Al2O3 (amorphous, bare surface), surface O atom (bonded to 2 Al, and to Zn of the adsorbate; 0.3 Å below the adsorbate-free surface's top heavy atom) beside intact adsorbed ZnEt2, adsorbate coverage of 0.90 per nm² by r²SCAN+rVV10 (remark: one small patch, and a learned potential made the glass; at best metastable, as a reacted form is lower; a bond of the surface opens) -> smallest bonded O–Al distance 1.71 Å, O-Al bond length (max) 1.86 Å, bond length between surface O and adsorbate Zn 2.07 Å